Simulation summary

tetragonal LaAgF4(101) surface (space group P4/mmm), slab thickness = 13.2 Å / DFT-HSE06 / γ_surf: 0.3 J/m2
orthorhombic VCr5(100) surface (space group Cmmm), slab thickness = 12.0 Å / DFT-r2SCAN / γ_surf: 3.5 J/m2
MgTi3O6 (space group R-3), (11-20) surface, 7.7 Å film / r²SCAN+rVV10 / γ_surf: 1.6 J/m2
orthorhombic NbMo2Pt(110) surface (space group Ama2), slab thickness = 4.1 Å / MACE-MPA-0 (machine-learned potential) / γ_surf: 2.4 J/m2
orthorhombic molybdenum disilicide(001) surface (space group Pnma), slab thickness = 4.2 Å / DFT-r2SCAN / γ_surf: 2.7 J/m2
tetragonal Ag2In2Sn(100) surface (space group P4/mbm), slab thickness = 4.1 Å / DFT-PBEsol / γ_surf: 0.7 J/m2
PtPdSi (space group Amm2), (010) surface, 9.3 Å film / DFT-r2SCAN (remark: doubtful: the cells may differ in a second way, such as a distortion that only some of them made, so their differences needn't come from the stated change) / γ_surf: 1.9 J/m2
orthorhombic Pt2B(010) surface (space group Pnnm), slab thickness = 13.9 Å / DFT-PBEsol / γ_surf: 2.3 J/m2